First-principles data

Crystal	Space group	Case	Theory	Density of states N(E) averaged over approximately EF ± 0.4 eV [states/eV per atom]
Hf3InN	Cmcm	neutral Hf vacancy (14-fold site), 30-atom cell	OFR2	0.518